## Zr₃N₄ (zirconium(IV) nitride) (space group P6₃/m, hexagonal)
PBE results
magnetic moment: 0.00 μB per atom